Compound & Symmetry & System & Theory & Remark & Defect formation energy [eV] \\
\hline
Au5BiMg & P4/mmm, #123 & Au_i⁰, 28-site supercell, all Δμ = 0 relative to the elemental phases & LAK & doubtful: it includes the strain energy of another functional's geometry & 0.36 \\